## Co3Si (Pm-3m), +1.5% biaxial strain in the (111) plane
TPSS results
DOS within ~0.2 eV of EF: 1.394 states/eV per atom
mean Fermi velocity ⟨vF⟩: 1.652 10⁵ m/s
DOS spin polarization near EF: -69.86 %
maximum spin magnetic moment on a single atom: 1.061 Bohr magnetons

## tetragonal Y3Fe2Zn (P4/mmm)
r2SCAN results
remark: doubtful: it relaxed to a cell whose proportions differ from the given one's by over 8%
DOS within ~0.2 eV of EF: 0.945 states/eV per atom
DOS spin polarization near EF: -27.16 %
maximum spin magnetic moment on a single atom: 2.778 Bohr magnetons

## tetragonal Ca2RuZnO6 (I4/m)
PBEsol+SOC results
DOS within ~0.2 eV of EF: 0.373 states/eV per atom
maximum spin magnetic moment on a single atom: 1.255 Bohr magnetons
maximum magnitude of the site-projected orbital moment: 0.034 Bohr magnetons

## tetragonal MgIn3 (I4/mmm), lattice parameters set to TiIn3 values
HISS results
DOS within ~0.2 eV of EF: 0.306 states/eV per atom
mean Fermi velocity ⟨vF⟩: 15.07 10⁵ m/s

## Mo3Au2 (I4/mmm)
HSE06 results
DOS within ~0.2 eV of EF: 0.439 states/eV per atom
Voigt–Reuss–Hill shear modulus: 78.12 GPa
E_Hill: 206.3 GPa
elastic modulus C11: 256.7 GPa
elastic modulus C12: 185.5 GPa
elastic modulus C13: 137.6 GPa

## Ta2WSiC4 (P3m1)
LDA results
DOS within ~0.2 eV of EF: 0.495 states/eV per atom

## tetragonal MgTiPdIn (P4mm), lattice parameters set to MgTiCuIn values
HSE06 results
DOS within ~0.2 eV of EF: 0.499 states/eV per atom
mean Fermi velocity ⟨vF⟩: 5.042 10⁵ m/s

## tetragonal ZrZnAl2 (P4/mmm), external pressure of 1.5 GPa
LDA (VWN) results
DOS within ~0.2 eV of EF: 0.244 states/eV per atom
mean Fermi velocity ⟨vF⟩: 8.322 10⁵ m/s

## TiRhPdCu (Pmmm), on the lattice of ZrRhPdCu
SCAN+rVV10 results
DOS within ~0.2 eV of EF: 0.281 states/eV per atom
mean Fermi velocity ⟨vF⟩: 3.121 10⁵ m/s

## rhombohedral CrTiCN (R3m), external pressure of 7.5 GPa
PBEsol results
DOS within ~0.2 eV of EF: 0.706 states/eV per atom
mean Fermi velocity ⟨vF⟩: 2.173 10⁵ m/s
DOS spin polarization near EF: 40.65 %
maximum spin magnetic moment on a single atom: 0.817 Bohr magnetons

## tetragonal Ti4WCo5 (P4/mmm)
MS-B86bl results
DOS within ~0.2 eV of EF: 0.696 states/eV per atom
maximum spin magnetic moment on a single atom: 1.220 Bohr magnetons

## orthorhombic Ag2CuIn (Imm2)
r2SCAN results
DOS within ~0.2 eV of EF: 0.276 states/eV per atom
mean Fermi velocity ⟨vF⟩: 12.90 10⁵ m/s
direction-averaged ωp: 8.801 eV
⟨ρλ⟩ (orientational average): 8.632 10⁻¹⁶ Ω m²

## trigonal BaLaZn2Si2 (P-3m1)
r2SCAN results
DOS within ~0.2 eV of EF: 0.529 states/eV per atom

## tetragonal Cd3SnSeTe3 (P4/mmm)
PBEsol results
DOS within ~0.2 eV of EF: 0.236 states/eV per atom
Voigt–Reuss–Hill shear modulus: 24.08 GPa
E_Hill: 63.09 GPa
elastic modulus C11: 83.05 GPa
elastic modulus C12: 50.72 GPa
elastic modulus C13: 29.21 GPa

## tetragonal Au2CuSbSe4 (I-42m)
AM05 results
DOS within ~0.2 eV of EF: 0.480 states/eV per atom

## W (Pm-3n), +0.75% biaxial strain in the (001) plane
AM05 results
DOS within ~0.2 eV of EF: 0.304 states/eV per atom
strain energy per atom: 3.886 meV per atom
mean in-plane stress σ∥ (positive = tensile): 5.340 GPa

## rhombohedral Sc2GeS (R-3m)
HSE06 results
DOS within ~0.2 eV of EF: 0.164 states/eV per atom
mean Fermi velocity ⟨vF⟩: 6.261 10⁵ m/s
Voigt–Reuss–Hill shear modulus: 51.57 GPa
E_Hill: 128.4 GPa
elastic modulus C11: 137.6 GPa
elastic modulus C12: 52.86 GPa

## tetragonal Ti2MoPd (P4/mmm)
PBEsol results
DOS within ~0.2 eV of EF: 0.685 states/eV per atom
mean Fermi velocity ⟨vF⟩: 3.264 10⁵ m/s
Voigt–Reuss–Hill shear modulus: 56.51 GPa
E_Hill: 153.5 GPa
elastic modulus C11: 282.7 GPa
elastic modulus C12: 143.9 GPa

## triclinic WMo2 (P-1), biaxially strained by -1.5% in the (010) plane
LDA results
DOS within ~0.2 eV of EF: 0.584 states/eV per atom

## rhombohedral La2IrTe (R-3m)
PBEsol results
DOS within ~0.2 eV of EF: 0.606 states/eV per atom
mean Fermi velocity ⟨vF⟩: 4.479 10⁵ m/s
Voigt–Reuss–Hill shear modulus: 30.70 GPa
E_Hill: 80.46 GPa
elastic modulus C11: 111.4 GPa
elastic modulus C12: 45.48 GPa

## orthorhombic LuRhPt (Imma)
r2SCAN results
DOS within ~0.2 eV of EF: 0.837 states/eV per atom
direction-averaged ωp: 4.462 eV
⟨ρλ⟩ (orientational average): 10.85 10⁻¹⁶ Ω m²

## trigonal SnSe (P3m1), biaxially strained by -1.2% in the (0001) plane
LDA results
DOS within ~0.2 eV of EF: 0.078 states/eV per atom

## orthorhombic PbGe3Si (Imm2), [010] axis strained uniaxially by +3%
HSE06 results
DOS within ~0.2 eV of EF: 0.033 states/eV per atom
strain energy per atom: 7.178 meV per atom
longitudinal stress in uniaxial tension (+) or compression (−): 2.910 GPa

## tetragonal Zr4PdAu (P4/mmm)
r2SCAN results
DOS within ~0.2 eV of EF: 0.533 states/eV per atom
direction-averaged ωp: 3.749 eV
ab-plane unscreened plasma frequency: 4.056 eV
unscreened plasma frequency along c: 3.045 eV
⟨ρλ⟩ (orientational average): 17.87 10⁻¹⁶ Ω m²
ρ0λ within the basal plane: 14.68 10⁻¹⁶ Ω m²

## tetragonal HfNiAg (I4mm)
BEEF-vdW results
DOS within ~0.2 eV of EF: 0.385 states/eV per atom
mean Fermi velocity ⟨vF⟩: 4.953 10⁵ m/s
direction-averaged ωp: 4.104 eV
ab-plane unscreened plasma frequency: 4.437 eV
unscreened plasma frequency along c: 3.339 eV
⟨ρλ⟩ (orientational average): 15.59 10⁻¹⁶ Ω m²

## MoRu3Si2 (P4/mmm)
SG4 results
DOS within ~0.2 eV of EF: 0.418 states/eV per atom

## tetragonal Mo2IrSi3 (P4/mmm)
PBEsol results
DOS within ~0.2 eV of EF: 0.610 states/eV per atom
Voigt–Reuss–Hill shear modulus: 63.18 GPa
E_Hill: 174.5 GPa
elastic modulus C11: 304.1 GPa
elastic modulus C12: 235.8 GPa
elastic modulus C13: 190.1 GPa

## orthorhombic ordered Ta1.5Nb0.5WAg (Pmm2)
HSE06 results
DOS within ~0.2 eV of EF: 0.666 states/eV per atom

## Ta2W2Cu (C2/m)
HSE03+SOC results
DOS within ~0.2 eV of EF: 0.618 states/eV per atom

## orthorhombic CoNiAgIr (Pmm2), [010] axis strained uniaxially by +1%
PBEsol results
DOS within ~0.2 eV of EF: 1.372 states/eV per atom
mean Fermi velocity ⟨vF⟩: 2.115 10⁵ m/s
DOS spin polarization near EF: -40.06 %
maximum spin magnetic moment on a single atom: 1.669 Bohr magnetons
strain energy per atom: 0.970 meV per atom
longitudinal stress in uniaxial tension (+) or compression (−): 2.694 GPa

## LaNi3Rh2 (Cmmm)
r2SCAN results
DOS within ~0.2 eV of EF: 0.981 states/eV per atom
direction-averaged ωp: 4.292 eV
⟨ρλ⟩ (orientational average): 9.396 10⁻¹⁶ Ω m²

## CuAl2-type Ta2Ni, biaxially strained by +2% in the (100) plane
rev-vdW-DF2 results
DOS within ~0.2 eV of EF: 1.006 states/eV per atom
strain energy per atom: 11.24 meV per atom
mean in-plane stress σ∥ (positive = tensile): 5.824 GPa